Simulation summary

1. Au2 Bi1 In1 (Pm), at 8 GPa: MS1 density of states within about 0.2 eV of the Fermi level 0.358 states/eV per atom, mean Fermi velocity 10.28 10⁵ m/s
2. Ru2 V1 Zn1 (P4/mmm), -0.5% uniaxial strain along [110]: vdW-DF-cx density of states within about 0.2 eV of the Fermi level 0.683 states/eV per atom, mean Fermi velocity 3.534 10⁵ m/s, energy relative to the unstrained cell 0.309 meV/atom, uniaxial stress, positive in tension -1.413 GPa
3. Ti3N2 (R3m), on the lattice of Hf3N2: HSE06 density of states within about 0.2 eV of the Fermi level 0.488 states/eV per atom
4. La2 Pd1 Si3 (Pmm2), +3% biaxial strain in the (001) plane: LDA density of states within about 0.2 eV of the Fermi level 0.505 states/eV per atom
5. Pt2Mo-type VNi2 (Immm), -1.6% biaxial strain in the (001) plane: LDA density of states within about 0.2 eV of the Fermi level 0.810 states/eV per atom, mean Fermi velocity 3.625 10⁵ m/s
6. Ag3 Ni1 (P4/mmm): WC+SOC density of states within about 0.2 eV of the Fermi level 0.623 states/eV per atom, mean Fermi velocity 4.501 10⁵ m/s
7. Mo1 N2 Ti2 V1 (Imm2), -2% uniaxial strain along [001]: HISS+SOC density of states within about 0.2 eV of the Fermi level 0.378 states/eV per atom
8. Pt1 Te1 (R-3m), +2.4% uniaxial strain along [1-100]: r2SCAN+rVV10 density of states within about 0.2 eV of the Fermi level 0.445 states/eV per atom, mean Fermi velocity 8.256 10⁵ m/s